Computed values

Compound; Symmetry; Case; Functional; Result
orthorhombic Be2GaO5B; #74; -; TASK; theoretical excess of the least direct gap over the band gap in TASK 0.03 eV
ZrTaAsS; P3m1; (11-20) surface; r2SCAN+rVV10; work function 3.91 eV
orthorhombic InBa11Sb3As6; #45; -; r²SCAN; energy of formation -1.26 eV/atom
Ni2O3; R-3; gap: HSE06, wavelength: 589, thickness: 500; r2SCAN+U with independent particles and HSE06's gap, at long wavelengths; "long-wave refractive index by independent particles 3.44; long-wave birefringence by independent particles 0.019"